First-principles data

NbMnC (space group No. 30) by DFT (PBEsol) => largest C–ligand distance in the first coordination shell 2.118 angstrom
gallium monoarsenide (GaAs) (space group No. 194) by revTPSS => total DOS at the Fermi energy 0.398 states/eV per atom, average vF 8.695 10⁵ m/s, ΔE relative to the ZB phase 271.5 meV atom⁻¹
HgFI (space group No. 115) by DFT-LDA => V/N 24.7 Å³/atom
AlRuN2 (space group No. 166) by PET-MAD-S 1.6 (machine-learned potential) => B0 277 GPa